DFT results

LiInSeS (I2_12_12_1) | PBEsol (remark: without LO-TO splitting) | maximum zone-center phonon frequency (no LO-TO splitting): 365 cm-1
Ga2B2N2SbAs (Cm) | PET-OMat-S (machine-learned potential) (remark: without LO-TO splitting) | maximum zone-center phonon frequency (no LO-TO splitting): 828 cm-1
MgCdPb2P4 (I-4) | PBEsol (remark: without LO-TO splitting) | maximum zone-center phonon frequency (no LO-TO splitting): 353 cm-1
ZnPb2HgS4 (P-42m), in the unit cell of ZnCd2HgS4 | HSE06 (remark: without LO-TO splitting) | maximum zone-center phonon frequency (no LO-TO splitting): 365 cm-1